Computed values

At the dielectric-dependent PBE0 level, amorphous La1O0.91N0.39 on 4H-SiC (remark: a learned potential made the glass) shows a calculated band-gap energy of the gate insulator of 2.80 eV.